r2SCAN run on Pt-In-Ga compound Pt₂InGa in P2₁/m finished: mean Bader basin volume (Pt) = 21.8 Å³, mean Bader basin volume (In) = 17.3 Å³, mean Bader basin volume (Ga) = 12.2 Å³
r2SCAN run on Ca-Zn-In compound CaZnIn₄ in Cmcm finished: mean Bader basin volume (Ca) = 15.9 Å³, mean Bader basin volume (Zn) = 19.3 Å³, mean Bader basin volume (In) = 28.0 Å³
r2SCAN run on full-Heusler MgPd₂Sb finished: mean Bader basin volume (Mg) = 5.7 Å³, mean Bader basin volume (Pd) = 20.7 Å³, mean Bader basin volume (Sb) = 21.3 Å³
r²SCAN+rVV10 run on potassium mercury tin telluride (K₂HgSnTe₄) in I-42m finished: mean Bader basin volume (K) = 21.6 Å³, mean Bader basin volume (Hg) = 27.1 Å³, mean Bader basin volume (Sn) = 23.9 Å³, mean Bader basin volume (Te) = 43.9 Å³
r²SCAN+rVV10 run on cesium silver uranium selenide (CsAgUSe₃) in Cmcm finished: mean Bader basin volume (Cs) = 37.0 Å³, mean Bader basin volume (Ag) = 20.7 Å³, mean Bader basin volume (U) = 20.7 Å³, mean Bader basin volume (Se) = 34.0 Å³
r2SCAN run on Ca-Cu-Au compound Ca₄CuAu in C2/c finished: mean Bader basin volume (Ca) = 19.1 Å³, mean Bader basin volume (Cu) = 44.9 Å³, mean Bader basin volume (Au) = 56.4 Å³
r2SCAN run on Mg-Au compound MgAu₃ in P6₃/mmc finished: mean Bader basin volume (Mg) = 5.6 Å³, mean Bader basin volume (Au) = 21.2 Å³
r²SCAN+rVV10 run on alpha-Li₂Te₂O₅ finished: mean Bader basin volume (Li) = 3.1 Å³, mean Bader basin volume (Te) = 18.8 Å³, mean Bader basin volume (O) = 15.5 Å³